{"compound": "amorphous Ga-Zn oxide (Ga:Zn = 1:2)", "system": "Zn atom (bonded to 4 O; 3.52 Å from the defect) at interstitial H (charge -1; as H on metal; nearest metals Ga at 1.5 Å, Ga at 2.6 Å, Zn at 2.9 Å, Zn at 3.0 Å and Ga at 3.1 Å)", "method": "HSE06 on r2SCAN geometries", "remark": "such values missed their lab check; a learned potential made the glass; usually not the lowest form at this charge; includes a lasting rearrangement of the glass", "zinc-67 quadrupolar coupling C_Q [MHz]": 24.2}